DFT results

We ran r2SCAN-D4/SMD//B3LYP-D4 on cleavage of the Si–C bond of SiF3–CH3, a molecular model of a low-κ organosilicate dielectric, by a pair of HF molecules in water (extra explicit H2O: 3, etchant: 1 mol/L, preassociated, mechanism: associative) (remark: this method missed its lab check; the change with temperature is unreliable) and found that its log10 of the reaction rate per bond in 1/s from the Eyring equation at 80 °C with the preassociated etchant complex at 1 M is -6.8.
When Si–O bond cleavage in Si(OH)3-OSi(OH)3 (a cluster model of SiO2) by HF2⁻ in aqueous solution (3 additional explicit water molecules, 1 M etchant, associative mechanism) is calculated with ωB97M-V/C-PCM//B3LYP-D4 (remark: this method missed its lab check; the change with temperature is unreliable), the lg(k/s⁻¹) per bond from Eyring theory at 80 °C and c(etchant) = 1 mol/L is 5.1.
When the cleavage of the Si–N bond of the silicon nitride cluster model Si(NH2)3-NHSiH3 by HCl in aqueous solution (extra explicit H2O: 3, etchant: 1 mol/L, preassociated, mechanism: associative) is calculated with DLPNO-CCSD(T)/CBS//B3LYP-D4 plus ωB97M-V/SMD solvation (remark: this method missed its lab check; the change with temperature is unreliable; probably overstates the barrier, as another protonated group would leave first; ωB97M-V's Si-N barriers are far below those from measured etch rates), the log10 of the reaction rate per bond in 1/s from the Eyring equation at 80 °C with the preassociated etchant complex at 1 M is -7.7.
We ran r2SCAN-D4/SMD//B3LYP-D4 on the aqueous oxidation of the Si-Si bond of Si(SiH3)2F-SiH3 (a cluster model of silicon) by H2O2 (3 further explicit waters, etchant at 1 mol/L, multistep oxidation) (remark: this method missed its lab check; the change with temperature is unreliable) and found that its lg(k/s⁻¹) per bond from Eyring theory at 80 °C and c(etchant) = 1 mol/L is 5.3.
When HO2⁻-mediated Si–H bond oxidation of the Si model cluster Si(SiH3)2F–H in water (explicit solvation by 3 extra waters, 1 molar etchant, oxidation in more than one elementary step) is calculated with DLPNO-CCSD(T)/CBS//B3LYP-D4 plus ωB97M-V/SMD solvation (remark: this method missed its lab check; the change with temperature is unreliable), the lg(k/s⁻¹) per bond from Eyring theory at 80 °C and c(etchant) = 1 mol/L is 6.4.
When the aqueous cleavage of the Si-H bond of SiH3-H by HF (3 further explicit waters, etchant at 1 mol/L, associative path) is calculated with ωB97M-V/C-PCM//B3LYP-D4 (remark: this method missed its lab check; the change with temperature is unreliable), the lg(k/s⁻¹) per bond from Eyring theory at 80 °C and c(etchant) = 1 mol/L is -2.3.
When the aqueous cleavage of the Ga-O bond of Ga(OH)2(H2O)-OZn(OH)(H2O)2 (a cluster model of an oxide of In, Ga, Zn or Sn, such as IGZO or ITO) by H2O2 (keeping its O-O bond) (3 extra explicit H2O, [etchant] = 1 M, incoming ligand coordinates to the metal first) is calculated with r2SCAN-D4/SMD//B3LYP-D4 (remark: this method missed its lab check; the change with temperature is unreliable; the metal has fewer neighbors than in many solids, so may react far more easily than its film; the metal may hold too few waters; ωB97M-V's barriers on metals are below measured ones; forms with a further bridge, which can be much lower, were left out), the lg(k/s⁻¹) per bond from Eyring theory at 80 °C and c(etchant) = 1 mol/L is 5.6.
We ran r2SCAN-D4/SMD//B3LYP-D4 on Si-H bond breaking in SiF3-H (etch species: OH⁻, solvent: water) (3 additional explicit water molecules, 1 M etchant, associative mechanism) (remark: this method missed its lab check; the change with temperature is unreliable) and found that its lg(k/s⁻¹) per bond from Eyring theory at 80 °C and c(etchant) = 1 mol/L is 1.0.
We ran DLPNO-CCSD(T)/CBS//B3LYP-D4 plus ωB97M-V/SMD solvation on the aqueous cleavage of the Si-N bond of SiH2(NH2)-NHSiH3 (a cluster model of hydrogen-rich nitride or polysilazane) by OH⁻ (3 further explicit waters, etchant at 1 mol/L, associative path) (remark: this method missed its lab check; the change with temperature is unreliable; ωB97M-V's Si-N barriers are far below those from measured etch rates) and found that its lg(k/s⁻¹) per bond from Eyring theory at 80 °C and c(etchant) = 1 mol/L is 2.8.
We ran ωB97M-V/C-PCM//B3LYP-D4 on Si-F bond breaking in Si(OH)F2-F (etch species: OH⁻, solvent: water) (3 additional explicit water molecules, 1 M etchant, associative mechanism) (remark: this method missed its lab check; the change with temperature is unreliable) and found that its lg(k/s⁻¹) per bond from Eyring theory at 80 °C and c(etchant) = 1 mol/L is 5.5.
When the aqueous cleavage of the Si-O bond of SiF3-OSi(CH3)3 (a cluster model of a silylated oxide or low-k film) by H3PO4 (3 additional explicit water molecules, 1 M etchant, associative mechanism) is calculated with LC-ωPBE-D3(BJ)/SMD//B3LYP-D4 (remark: this method missed its lab check; the change with temperature is unreliable), the lg(k/s⁻¹) per bond from Eyring theory at 80 °C and c(etchant) = 1 mol/L is 3.2 and the lg(k/s⁻¹) per bond from Eyring theory at 160 °C and c(etchant) = 1 mol/L is 2.8.
When aqueous-phase Si–O bond scission in the SiO2 cluster model Si(OSiH3)(OH)2-OSiH3 by HF in the presence of HCl (extra explicit H2O: 3, etchant: 1 mol/L, preassociated, mechanism: associative) is calculated with LC-ωPBE-D3(BJ)/SMD//B3LYP-D4 (remark: this method missed its lab check; the change with temperature is unreliable), the log10 of the reaction rate per bond in 1/s from the Eyring equation at 80 °C with the preassociated etchant complex at 1 M is 1.7.
We ran PBE0-D3(BJ)/SMD//B3LYP-D4 on the aqueous cleavage of the Ge-Si bond of Ge(OH)3-SiH3 (a cluster model of SiGe) by water (3 further explicit waters, in pure water, associative path) (remark: this method missed its lab check; the change with temperature is unreliable; ωB97M-V's barriers for Ge and SiGe are far above those from measured etch rates) and found that its log10 of the Eyring rate constant per bond (s⁻¹) in pure water at 80 °C is -12.6 and its log10 of the Eyring rate constant per bond (s⁻¹) in pure water at 160 °C is -9.5.
We ran LC-ωPBE-D3(BJ)/SMD//B3LYP-D4 on the aqueous Sc(OH)2(H2O)-NHSc(OH)2(H2O) + F⁻ reaction (Sc–N cleavage, ScN cluster model) (3 extra explicit H2O, [etchant] = 1 M, incoming ligand coordinates to the metal first) (remark: this method missed its lab check; the change with temperature is unreliable; the metal has fewer neighbors than in many solids, so may react far more easily than its film; the metal may hold too few waters; ωB97M-V's barriers on metals are below measured ones; forms with a further bridge, which can be much lower, were left out) and found that its lg(k/s⁻¹) per bond from Eyring theory at 80 °C and c(etchant) = 1 mol/L is 6.0.
We ran ωB97M-V/C-PCM//B3LYP-D4 on the aqueous SiF3-H + H2O reaction (Si-H cleavage) (in neat water with 3 additional explicit waters, associative route) (remark: this method missed its lab check; the change with temperature is unreliable) and found that its log10 of the Eyring rate constant per bond (s⁻¹) in pure water at 80 °C is 1.2 and its log10 of the Eyring rate constant per bond (s⁻¹) in pure water at 160 °C is 1.9.
We ran ωB97M-V/C-PCM//B3LYP-D4 on the aqueous cleavage of the B-O bond of B(OH)2-OSi(OH)3 (a cluster model of borosilicate glass) by water (helped by acetic acid) (3 additional explicit water molecules, 1 M etchant, associative mechanism) (remark: this method missed its lab check; the change with temperature is unreliable) and found that its lg(k/s⁻¹) per bond from Eyring theory at 80 °C and c(etchant) = 1 mol/L is 3.8.